With r2SCAN+SOC, we obtain for a neutral Ti-on-As antisite (next to 3 Ti and 3 Zr) in Zr3TiSb2As2 in P3m1 (32-atom cell) a density of states within about 0.4 eV of the Fermi level of 0.546 states/eV per atom.